compound; symmetry; functional; CIE L*; a* value; color parameter b*; chroma C*
YPd2Ga3; P6/mmm, No. 191; r²SCAN; 77; 0.00; 12; 12
TiTa3; P4/mmm; r²SCAN; 69; 16; -1; 16